Simulation summary

HfRhSn (#189) (r2SCAN structure) was studied in r2SCAN with spin–orbit coupling, where its resistivity–mean free path product for transport along a, constant-λ approximation equals 344 ×10⁻¹⁶ Ω m², its ρ₀λ product along c (constant mean free path approximation) equals 10.4 ×10⁻¹⁶ Ω m² and its ρλ product (constant mean free path, from the direction-averaged conductivity) equals 29.4 ×10⁻¹⁶ Ω m².
BaIrP (P213) (r2SCAN structure) was studied in hybrid DFT (HSE06), where its ρλ at constant λ equals 38.9 ×10⁻¹⁶ Ω m².
Hf5Ge3 (#193) (r2SCAN structure) was studied in r2SCAN with spin–orbit coupling, where its resistivity–mean free path product for transport along a, constant-λ approximation equals 32.7 ×10⁻¹⁶ Ω m², its ρ₀λ product along c (constant mean free path approximation) equals 15.9 ×10⁻¹⁶ Ω m² and its ρλ product (constant mean free path, from the direction-averaged conductivity) equals 24.2 ×10⁻¹⁶ Ω m².
Within DFT (r2SCAN), LaPdSb (#194) (r2SCAN structure) (remark: without dispersion, so weakly bound layers or chains may lie too far apart; its Fermi surface is small, so slight doping could change this greatly) is found to have a resistivity–mean free path product for transport along a, constant-λ approximation of 118 ×10⁻¹⁶ Ω m², a ρ₀λ product along c (constant mean free path approximation) of 330 ×10⁻¹⁶ Ω m² and a ρλ product (constant mean free path, from the direction-averaged conductivity) of 150 ×10⁻¹⁶ Ω m².
BaZnSn (#194) (r2SCAN structure) was studied in hybrid DFT (HSE06), where its resistivity–mean free path product for transport along a, constant-λ approximation equals 113 ×10⁻¹⁶ Ω m², its ρ₀λ product along c (constant mean free path approximation) equals 274 ×10⁻¹⁶ Ω m² and its ρλ product (constant mean free path, from the direction-averaged conductivity) equals 141 ×10⁻¹⁶ Ω m².
L21 Ni2TiSn (r2SCAN structure) was studied in hybrid DFT (HSE06) (remark: the lattice has imaginary phonons at 295 K in one or more functionals), where its ρλ at constant λ equals 14.4 ×10⁻¹⁶ Ω m².
Ru5Si3 (#55) (r2SCAN structure, axes c < a < b) was studied in DFT (r2SCAN), where its resistivity–mean free path product for transport along a, constant-λ approximation equals 19.6 ×10⁻¹⁶ Ω m², its ρ₀λ product along b (constant mean free path approximation) equals 23.5 ×10⁻¹⁶ Ω m², its ρ₀λ product along c (constant mean free path approximation) equals 10.1 ×10⁻¹⁶ Ω m² and its ρλ product (constant mean free path, from the direction-averaged conductivity) equals 15.6 ×10⁻¹⁶ Ω m².
hexagonal NbSi2 was studied in TASK (remark: not checked against measurements), where its resistivity–mean free path product for transport along a, constant-λ approximation equals 20.2 ×10⁻¹⁶ Ω m², its ρ₀λ product along c (constant mean free path approximation) equals 20.4 ×10⁻¹⁶ Ω m² and its direction-averaged ρ₀λ product (constant mean free path approximation) equals 20.2 ×10⁻¹⁶ Ω m².
LuCuSb2 (#129) (r2SCAN structure) was studied in DFT (r2SCAN), where its resistivity–mean free path product for transport along a, constant-λ approximation equals 14.2 ×10⁻¹⁶ Ω m², its ρ₀λ product along c (constant mean free path approximation) equals 40.9 ×10⁻¹⁶ Ω m² and its ρλ product (constant mean free path, from the direction-averaged conductivity) equals 18.2 ×10⁻¹⁶ Ω m².
beta-MoB was studied in hybrid DFT (HSE06) (remark: not checked against measurements), where its resistivity–mean free path product for transport along a, constant-λ approximation equals 9.90 ×10⁻¹⁶ Ω m², its ρ₀λ product along b (constant mean free path approximation) equals 8.34 ×10⁻¹⁶ Ω m², its ρ₀λ product along c (constant mean free path approximation) equals 5.54 ×10⁻¹⁶ Ω m² and its direction-averaged ρ₀λ product (constant mean free path approximation) equals 7.47 ×10⁻¹⁶ Ω m².
LiIr3 (Imm2) (r2SCAN structure, axes a < c < b) was studied in LAK, where its resistivity–mean free path product for transport along a, constant-λ approximation equals 5.63 ×10⁻¹⁶ Ω m², its ρ₀λ product along b (constant mean free path approximation) equals 11.1 ×10⁻¹⁶ Ω m², its ρ₀λ product along c (constant mean free path approximation) equals 8.76 ×10⁻¹⁶ Ω m² and its ρλ product (constant mean free path, from the direction-averaged conductivity) equals 7.86 ×10⁻¹⁶ Ω m².
Within DFT (r2SCAN), body-centered cubic K (r2SCAN structure) is found to have a ρλ at constant λ of 22.9 ×10⁻¹⁶ Ω m².
RbAg5Se3 (#125) (r2SCAN structure) was studied in LAK (remark: its Fermi surface is small, so slight doping could change this greatly), where its resistivity–mean free path product for transport along a, constant-λ approximation equals 1370 ×10⁻¹⁶ Ω m², its ρ₀λ product along c (constant mean free path approximation) equals 2120 ×10⁻¹⁶ Ω m² and its ρλ product (constant mean free path, from the direction-averaged conductivity) equals 1550 ×10⁻¹⁶ Ω m².
TlTe (#140) (r2SCAN structure) was studied in r2SCAN with spin–orbit coupling (remark: without dispersion, so weakly bound layers or chains may lie too far apart), where its resistivity–mean free path product for transport along a, constant-λ approximation equals 141 ×10⁻¹⁶ Ω m², its ρ₀λ product along c (constant mean free path approximation) equals 27.9 ×10⁻¹⁶ Ω m² and its ρλ product (constant mean free path, from the direction-averaged conductivity) equals 59.9 ×10⁻¹⁶ Ω m².
NbPtSi (Pnma) (r2SCAN structure, axes b < a < c) was studied in hybrid DFT (HSE06), where its resistivity–mean free path product for transport along a, constant-λ approximation equals 27.6 ×10⁻¹⁶ Ω m², its ρ₀λ product along b (constant mean free path approximation) equals 18.2 ×10⁻¹⁶ Ω m², its ρ₀λ product along c (constant mean free path approximation) equals 19.2 ×10⁻¹⁶ Ω m² and its ρλ product (constant mean free path, from the direction-averaged conductivity) equals 20.9 ×10⁻¹⁶ Ω m².
Cu3Al (Pmmn) (r2SCAN structure, axes a < c < b) was studied in LAK, where its resistivity–mean free path product for transport along a, constant-λ approximation equals 6.74 ×10⁻¹⁶ Ω m², its ρ₀λ product along b (constant mean free path approximation) equals 8.83 ×10⁻¹⁶ Ω m², its ρ₀λ product along c (constant mean free path approximation) equals 8.14 ×10⁻¹⁶ Ω m² and its ρλ product (constant mean free path, from the direction-averaged conductivity) equals 7.81 ×10⁻¹⁶ Ω m².
tetragonal Mo5Si3 (#140) (r2SCAN structure) was studied in DFT (PBEsol), where its resistivity–mean free path product for transport along a, constant-λ approximation equals 15.1 ×10⁻¹⁶ Ω m², its ρ₀λ product along c (constant mean free path approximation) equals 16.7 ×10⁻¹⁶ Ω m² and its ρλ product (constant mean free path, from the direction-averaged conductivity) equals 15.6 ×10⁻¹⁶ Ω m².
D019 Al3Y (#194) (r2SCAN structure) was studied in LAK, where its resistivity–mean free path product for transport along a, constant-λ approximation equals 25.6 ×10⁻¹⁶ Ω m², its ρ₀λ product along c (constant mean free path approximation) equals 11.0 ×10⁻¹⁶ Ω m² and its ρλ product (constant mean free path, from the direction-averaged conductivity) equals 17.8 ×10⁻¹⁶ Ω m².
S-phase Al2CuMg was studied in RPBE (remark: not checked against measurements), where its resistivity–mean free path product for transport along a, constant-λ approximation equals 11.3 ×10⁻¹⁶ Ω m², its ρ₀λ product along b (constant mean free path approximation) equals 16.4 ×10⁻¹⁶ Ω m², its ρ₀λ product along c (constant mean free path approximation) equals 10.7 ×10⁻¹⁶ Ω m² and its direction-averaged ρ₀λ product (constant mean free path approximation) equals 12.4 ×10⁻¹⁶ Ω m².
Within DFT (r2SCAN), rammelsbergite (NiAs2) (r2SCAN structure, axes c < a < b) is found to have a resistivity–mean free path product for transport along a, constant-λ approximation of 17.9 ×10⁻¹⁶ Ω m², a ρ₀λ product along b (constant mean free path approximation) of 17.8 ×10⁻¹⁶ Ω m², a ρ₀λ product along c (constant mean free path approximation) of 14.5 ×10⁻¹⁶ Ω m² and a ρλ product (constant mean free path, from the direction-averaged conductivity) of 16.6 ×10⁻¹⁶ Ω m².
ZrIr (#63) (r2SCAN structure, axes a < c < b) was studied in LAK, where its resistivity–mean free path product for transport along a, constant-λ approximation equals 9.52 ×10⁻¹⁶ Ω m², its ρ₀λ product along b (constant mean free path approximation) equals 52.5 ×10⁻¹⁶ Ω m², its ρ₀λ product along c (constant mean free path approximation) equals 21.1 ×10⁻¹⁶ Ω m² and its ρλ product (constant mean free path, from the direction-averaged conductivity) equals 17.5 ×10⁻¹⁶ Ω m².
Within hybrid DFT (HSE06), Y5Si3H (#193) (r2SCAN structure) (remark: a lower, magnetic state may exist) is found to have a resistivity–mean free path product for transport along a, constant-λ approximation of 54.3 ×10⁻¹⁶ Ω m², a ρ₀λ product along c (constant mean free path approximation) of 21.8 ×10⁻¹⁶ Ω m² and a ρλ product (constant mean free path, from the direction-averaged conductivity) of 36.2 ×10⁻¹⁶ Ω m².
Within hybrid DFT (HSE06), V3GeN (#63) (r2SCAN structure, axes a < c < b) (remark: a lower, magnetic state may exist) is found to have a resistivity–mean free path product for transport along a, constant-λ approximation of 13.5 ×10⁻¹⁶ Ω m², a ρ₀λ product along b (constant mean free path approximation) of 13.3 ×10⁻¹⁶ Ω m², a ρ₀λ product along c (constant mean free path approximation) of 13.0 ×10⁻¹⁶ Ω m² and a ρλ product (constant mean free path, from the direction-averaged conductivity) of 13.2 ×10⁻¹⁶ Ω m².
Within r2SCAN with spin–orbit coupling, Hf3P2 (#62) (r2SCAN structure, axes b < c < a) is found to have a resistivity–mean free path product for transport along a, constant-λ approximation of 32.1 ×10⁻¹⁶ Ω m², a ρ₀λ product along b (constant mean free path approximation) of 32.5 ×10⁻¹⁶ Ω m², a ρ₀λ product along c (constant mean free path approximation) of 30.8 ×10⁻¹⁶ Ω m² and a ρλ product (constant mean free path, from the direction-averaged conductivity) of 31.8 ×10⁻¹⁶ Ω m².
Zr2Sb (#139) (r2SCAN structure) was studied in hybrid DFT (HSE06), where its resistivity–mean free path product for transport along a, constant-λ approximation equals 14.4 ×10⁻¹⁶ Ω m², its ρ₀λ product along c (constant mean free path approximation) equals 33.7 ×10⁻¹⁶ Ω m² and its ρλ product (constant mean free path, from the direction-averaged conductivity) equals 17.8 ×10⁻¹⁶ Ω m².
Within hybrid DFT (HSE06), L12 Pt3Zn (#221) (r2SCAN structure) is found to have a ρλ at constant λ of 7.52 ×10⁻¹⁶ Ω m².
Within DFT (r2SCAN), Ba5Al5Sn (P-6m2) (r2SCAN structure) is found to have a resistivity–mean free path product for transport along a, constant-λ approximation of 44.6 ×10⁻¹⁶ Ω m², a ρ₀λ product along c (constant mean free path approximation) of 52.9 ×10⁻¹⁶ Ω m² and a ρλ product (constant mean free path, from the direction-averaged conductivity) of 47.1 ×10⁻¹⁶ Ω m².
B2 AuCd (#221) was studied in DFT (PBEsol) (remark: not checked against measurements; the lattice has imaginary phonons at 295 K in one or more functionals), where its ρλ at constant λ equals 9.14 ×10⁻¹⁶ Ω m².
Within DFT (r2SCAN), Lu5Si3C (#193) (r2SCAN structure) is found to have a resistivity–mean free path product for transport along a, constant-λ approximation of 46.1 ×10⁻¹⁶ Ω m², a ρ₀λ product along c (constant mean free path approximation) of 14.4 ×10⁻¹⁶ Ω m² and a ρλ product (constant mean free path, from the direction-averaged conductivity) of 26.6 ×10⁻¹⁶ Ω m².
LaOsGe3 (I4mm) (r2SCAN structure) was studied in DFT (r2SCAN), where its resistivity–mean free path product for transport along a, constant-λ approximation equals 25.7 ×10⁻¹⁶ Ω m², its ρ₀λ product along c (constant mean free path approximation) equals 13.4 ×10⁻¹⁶ Ω m² and its ρλ product (constant mean free path, from the direction-averaged conductivity) equals 19.7 ×10⁻¹⁶ Ω m².
Sc3OsC4 (#71) (r2SCAN structure, axes a < b < c) was studied in DFT (r2SCAN), where its resistivity–mean free path product for transport along a, constant-λ approximation equals 28.9 ×10⁻¹⁶ Ω m², its ρ₀λ product along b (constant mean free path approximation) equals 8.68 ×10⁻¹⁶ Ω m², its ρ₀λ product along c (constant mean free path approximation) equals 57.8 ×10⁻¹⁶ Ω m² and its ρλ product (constant mean free path, from the direction-averaged conductivity) equals 18.0 ×10⁻¹⁶ Ω m².
η-TiNi3 (#194) (r2SCAN structure) was studied in DFT (r2SCAN), where its resistivity–mean free path product for transport along a, constant-λ approximation equals 62.0 ×10⁻¹⁶ Ω m², its ρ₀λ product along c (constant mean free path approximation) equals 33.5 ×10⁻¹⁶ Ω m² and its ρλ product (constant mean free path, from the direction-averaged conductivity) equals 48.3 ×10⁻¹⁶ Ω m².